Simulation summary

crystal; theory; net Bader charge on the adsorbate [e]; work function change on adsorption (one adsorbate per 1.07 nm²) [eV]; highest harmonic wavenumber of the adsorbate [cm-1]
CHCHC(O)CHCC_ads on rhodium (211); rev-vdW-DF2; -1.05; -0.29; 3034